Computed values

PBEsol ΔSCF on r2SCAN geometries predicts that a nearest-neighbor Lu(Hf)–Cuᵢ pair in monoclinic HfO₂ (charge 0, atom: Cu with 4 O at 1.89 to 2.38 Å, 3 Hf at 2.60 to 2.83 Å and 1 Lu at 2.70 Å, part of the defect) (remark: such values missed their lab check, which had only other elements) has a Cu 2p binding energy minus that of copper substituting for hafnium in charge state -3 of 2.88 eV.